Simulation summary

* hafnon (HfSiO₄), Sb substituting for Hf, total magnetization (μB): 1 for q = -4, 0 for q = -5: DFT-HSE06 (remark: one charge is never the lowest (negative U); it has rearranged away from the named sites; an unsure charge correction; such values missed their lab check) relaxation energy (charge -4, from the geometry of charge -5) 1.28 eV, Huang Rhys factor (charge -4, from the geometry of charge -5) 36, effective phonon energy (charge -4, along the -4/-5 configuration coordinate) 30 meV, relaxation energy (charge -5, from the geometry of charge -4) 1.23 eV, Huang Rhys factor (charge -5, from the geometry of charge -4) 35, effective phonon energy (charge -5, along the -4/-5 configuration coordinate) 29 meV
* cubic Y2O3 in Ia-3, Sc on Y's site, on the Y site with 6 O neighbours at a mean 2.28 Å, net spin 0 μB at charge 0 and 1 μB at charge -1: DFT-r2SCAN (remark: the host also self-traps holes; such barriers missed their lab check, and real ones can be far lower) classical capture barrier from the configuration-coordinate curves (hole capture at charge -1) 2.46 eV
* CHCHCC on the Al-terminated (101̄1) surface of Ni₂Al₃: RPBE//rev-vdW-DF2 (remark: the same calculation in rev-vdW-DF2 missed its lab check) formation energy (against CH4(g) and H2(g)) 5.84 eV
* splitting of adsorbed O₂ into 2 adsorbed oxygen atoms on the rhodium (211) surface carrying 1.7 cyclopentadienyl groups per square nanometer, A = 1.78 nm²: RPBE//rev-vdW-DF2 (remark: the search may have missed a lower arrangement of the layer; the clean surface's value is doubtful; the clean surface's cell may differ in width) energy of the transition state less that on the clean surface, both relative to the gas -0.13 eV
* interstitial H in amorphous In-Ga-Zn oxide (In:Ga:Zn = 1:1:2), 162-atom sample no. 2, Fermi level at the conduction band minimum, against ½H2: HISS (remark: a learned potential made the glass; not checked against measurements) formation energy at the most stable site (charge +1) -0.57 eV
* Ga-Zn-O in the amorphous phase (Ga:Zn at. ratio 1:1), O atom (of those within 4 Å) whose 1s level changes most at interstitial H (charge -1): DFT-r2SCAN (remark: such values missed their lab check; a learned potential made the glass; some sites aren't minima in HSE06; some sites include a lasting rearrangement of the glass; most sites probably have a lower form) size of the quadrupole coupling C_Q of ¹⁷O (mean over the 8 sites where it's bonded to 1 Ga and 2 Zn) 4.27 MHz, size of the quadrupole coupling C_Q of ¹⁷O (mean over the 6 sites where it's bonded to 1 Ga and 3 Zn) 3.30 MHz
* Al₂SiO₅ glass, reaction Si-O + H2 → Si-H + H-O of one molecule with one Si-O bond, representative scissile bond of 1.61 Å, attacked Si center 4-fold coordinated by O, departing O 2-fold by Si with a bond angle of 144°: r²SCAN+rVV10 (remark: a learned potential made the glass) zero-point correction to the energy of the molecule beside the bond before it reacts (relative to the free gas and the empty glass) 0.09 eV, zero-point correction to the reaction energy (from the free gas and the empty glass) 0.27 eV
* short-circuited Rh(001)/KNbO₃(001)/Rh(001) capacitor with a tetragonal P4mm film, film of 16 cation layers, bottom termination NbO₂, top termination KO, face-centred cubic Rh electrodes matched to the film lattice, ideal abrupt interfaces, single-domain, P directed away from the bottom interface: TASK on r²SCAN+rVV10 geometries (remark: not checked against measurements; sensitive to the k-mesh; a band edge is near the Fermi level in r2SCAN+rVV10, so carriers may spill into the film) out-of-plane electric field in the film (negative if it opposes the polarization) -0.6 MV/cm
* gas-phase dissociative electron attachment e⁻ + Sn(OEt)4 → Sn(OEt)3⁻ + OEt: PBE0-D3(BJ)//ωB97X-D3(BJ) (remark: not checked against measurements; a structure keeps a stray imaginary mode) thermochemical threshold energy at 0 K -0.07 eV
* MgO in Fm-3m, Sc on Mg's site next to a vacancy of Mg, charge 0, spin 1/2, about Cs symmetry, nucleus: O with 6 Mg at 2.08 to 2.14 Å, 2.94 Å from the atom with the most spin, mean of 2 alike: r²SCAN on HSE06 geometries (remark: HSE06, which gave the structure, may spread the hole too far) quadrupole coupling eQVzz/h of ¹⁷O -0.71 MHz, net spin on the atom (in its Voronoi cell) 0.033 electrons
* amorphous mixed oxide of indium, gallium and zinc in the atomic proportions 2:1:3, Zn atom (bonded to 4 O; 3.93 Å from the defect) at an O vacancy (charge 0; the missing O was bonded to 2 In and 2 Zn; nearest metals Zn at 1.4 Å, In at 1.8 Å, Zn at 1.9 Å, In at 2.5 Å and In at 3.5 Å): LAK on r²SCAN geometries (remark: such values missed their lab check; a learned potential made the glass) quadrupole coupling C_Q of ⁶⁷Zn -23.2 MHz
* cubic ordered ZnSe₀.₂₅S₀.₇₅ in P4̄3m, Ga substituting for Zn, chemically ordered alloy: DFT-HSE06 (remark: this charge state isn't settled) distance from the Ga atom to its nearest neighbour, S (charge +1) 2.31 Å, displacement of the Ga atom from the lattice site (charge +1) 0.02 Å, distance from the Ga atom to its nearest neighbour, S (charge -1) 2.51 Å, displacement of the Ga atom from the lattice site (charge -1) 1.16 Å